- In₄Al₂As₅Sb in Cm, #8, neutral Sb_As (site 4 of 5), relative to the pure elements, supercell of 36 atoms: PET-OMat-S+D3(BJ) (machine-learned potential) E_form 0.56 eV
- Al8As7Sb in Pm, neutral Sb-on-As antisite (site 6 of 7), 32-atom cell, from the pure elements: SevenNet-0 (machine-learned potential) E_form 0.75 eV